First-principles data

Ru2Co2CuAl5(110) surface (P4/mmm), 8.4 Å film
functional: HSE
remark: doubtful: it includes the strain energy of another functional's geometry
surface energy: 2.18 J/m2

Sc3Rh2PdGa3 (P-62m), (10-10) surface, 12.4 Å film
functional: GGA-PBEsol
surface energy: 1.86 J/m2

V3Mo3Sb2(10-10) surface (R32), 10.1 Å film
functional: r2SCAN+SOC
remark: doubtful: it includes the strain energy of another functional's geometry
surface energy: 2.12 J/m2

TiVN(11-20) surface (P3m1), 5.8 Å film
functional: PET-OMat-S (machine-learned potential)
surface energy: 2.71 J/m2

neptunium dodecaboride(001) surface (Fm-3m), 7.4 Å film
functional: CHGNet 0.3.0 (machine-learned potential)
surface energy: 2.17 J/m2

AuAlS2 (P42/m), (101) surface, 8.3 Å film
functional: r²SCAN
surface energy: 0.40 J/m2

MnFe3Co (Imm2), (100) surface, 6.0 Å film
functional: SCAN+rVV10
remark: doubtful: it includes the strain energy of another functional's geometry
surface energy: 2.19 J/m2

LaAu2ZnGa2 (P-3m1), (11-20) surface, 4.4 Å film
functional: HSEsol
remark: doubtful: it includes the strain energy of another functional's geometry
surface energy: 1.11 J/m2

Nb3Au(110) surface (P4/mmm), 4.8 Å film
functional: GGA-PBEsol
surface energy: 2.07 J/m2

K2GeF6 (Fm-3m), (110) surface, 8.7 Å film
functional: GAM
remark: doubtful: it includes the strain energy of another functional's geometry
surface energy: 0.17 J/m2

Zr3Ni2Si4 (C2/m), (010) surface, 7.8 Å film
functional: HSE
remark: doubtful: it includes the strain energy of another functional's geometry
surface energy: 2.08 J/m2

SrYAuSe3(010) surface (P21/m), 8.2 Å film
functional: PET-OMat-S (machine-learned potential)
surface energy: 0.41 J/m2

Pd4Cu5 (I4/mmm), (110) surface, 22.6 Å film
functional: vdW-DF2
remark: doubtful: it includes the strain energy of another functional's geometry
surface energy: 1.18 J/m2

CoAg (P3m1), (11-20) surface, 5.4 Å film
functional: GGA-PBEsol
surface energy: 1.53 J/m2

GaGe2Sb (I-42d), (110) surface, 10.4 Å film
functional: LDA
remark: doubtful: it includes the strain energy of another functional's geometry
surface energy: 0.87 J/m2

CePtIn(10-10) surface (P-62m), 13.0 Å film
functional: r²SCAN
remark: doubtful: it includes the strain energy of another functional's geometry
surface energy: 1.36 J/m2